Y10FeNiTe8 (P4/m)
functional: DFT (r2SCAN)
remark: doubtful: the cell and its end members may not have kept one structure
ΔE_mix vs. I4/m Y₅NiTe₄ and I4/m Y₅FeTe₄: 1.595 meV per atom